First-principles data

formula & symmetry & theory & result \\
\hline
TiGa2Al & I4/mmm & DFT-r2SCAN & magnitude of C$_{Q}$(Ga) 18.4 MHz; highest NQR transition frequency for Ga 9.22 MHz; principal EFG component V$_{zz}$ at the Al site 3.53 ×10²¹ V/m²; electric field gradient asymmetry η at the aluminum nucleus 0.00; magnitude of C$_{Q}$(Al) 12.5 MHz; highest NQR transition frequency for Al 3.76 MHz \\
BaNa$_{6}$O$_{4}$ & P4$_{2}$/nmc, tetragonal & DFT-r2SCAN & Ba 5p electron count per atom (filled states) 5.9; mean energy of the filled barium 5p states measured from the valence band edge -10.54 eV; O 2p electron count per atom (filled states) 5.4; mean energy of the filled oxygen 2p states measured from the valence band edge -0.73 eV \\
SrSiTeO$_{6}$ & P$\bar{3}$1c, trigonal & r²SCAN shifted to the HSE06 gap & refractive index for 589 nm light polarised normal to the c axis 1.80; refractive index n$_{c}$ at 589 nm 1.74 \\
RhCu$_{2}$Sr$_{3}$O$_{9}$ & P$\bar{3}$m1, trigonal & DFT-r2SCAN & electron DOS mass m$_{de}$ 1.9 m_e; N$_{c}$ at room temperature 6.5e+19 per cm³; gap to the next-higher conduction band in the same spin channel 0.26 eV; hole mass 3.8 m_e; valence band DOS mass 4.6 m_e; effective density of states in the valence band at room temperature 2.5e+20 per cm³ \\
MgCaSbI & R$\bar{3}$m, rhombohedral & r²SCAN+rVV10 & effective mass of electrons 0.39 m_e \\
Al$_{2}$Ca$_{3}$ & P4$_{2}$/mnm, tetragonal & DFT-r2SCAN & average QTAIM charge of Ca 1.15 e; average QTAIM charge of Al -1.72 e \\
Al$_{14}$Ni & P4$_{2}$/mnm, tetragonal & DFT-r2SCAN & Ni 3d electron count per atom (filled states) 8.9; occupied Ni 3d band center relative to the Fermi level -2.42 eV; Al 3p electron count per atom (filled states) 2.1; occupied Al 3p band center relative to the Fermi level -4.52 eV \\
C$_{12}$H$_{8}$FN$_{3}$ & P$\bar{1}$, triclinic & r²SCAN+rVV10 & effective hole mass at 7 degrees from the direction perpendicular to the a–c plane 7.5 m_e; hole mass along an axis tilted 29° from [11$\bar{1}$] 17 m_e; hole mass along an axis tilted 8° from [101] 30 m_e \\